Calculated properties

## zinc-blende silicon carbide(110), 10.9 Å thick hydrogen-passivated film
MS2 results
ionization potential: 5.3 eV

## zinc-blende SiGe(110) in F4̄3m, 3.9 Å thick hydrogen-passivated film
LDA results
ionization potential: 5.0 eV

## AlInO₃(101̄0) in P6₃/mmc, 11.4-Å-thick slab
rev-vdW-DF2 results
ionization potential: 5.7 eV

## Sn₂GeSTe₂(112̄0) in P3m1, 4.2-Å-thick slab
r²SCAN results
ionization potential: 4.9 eV

## indium nitride, (110) thin film, roughly 11 angstroms thick
MS2 results
ionization potential: 5.3 eV

## CsRbCl2 in P4/mmm, (110) surface, 6.7 Å film
HSE06@PBE results
ionization potential: 6.7 eV

## cristobalite-type BAsO4 in I-4, (100) surface, 4.6 Å film
PBE0@PBE results
ionization potential: 8.1 eV

## Al3NPAs in P3m1, (11-20) surface, 5.5 Å film
r²SCAN results
ionization potential: 5.4 eV

## InGaSe2 in P3m1, sheet, 2 layers
PBE+D3(BJ) results
remark: doubtful
ionization potential: 5.7 eV

## BaZrGe₂(100) in Pmn2₁, 3.9-Å-thick slab
LDA results
ionization potential: 3.0 eV

## InAlNSb(112̄0) in P3m1, 5.8-Å-thick slab
r²SCAN results
ionization potential: 4.8 eV

## HfO2 in Pca21, (100) surface, 10.4 Å film
GGA-PBE results
ionization potential: 7.1 eV

## Cs2SnI6 in Fm-3m, (111) surface, 20.9 Å film
GGA-PBE results
ionization potential: 5.7 eV
observed: Cs2SnI6 (Fm-3m): ionisation energy = 5.92 eV (approximate value, X-ray photoelectron spectroscopy)

## silica(110) in C222₁, 8.8-Å-thick slab
GGA-PBEsol results
ionization potential: 7.0 eV
observed: SiO2 (amorphous): ionisation energy = 9.4 eV

## InGaAsBi(112̄0) in R3m, 6.6-Å-thick slab
r²SCAN results
ionization potential: 4.7 eV

## 4H-germanium(0001) in P6₃/mmc, 13.1 Å thick hydrogen-passivated film
LDA results
ionization potential: 4.5 eV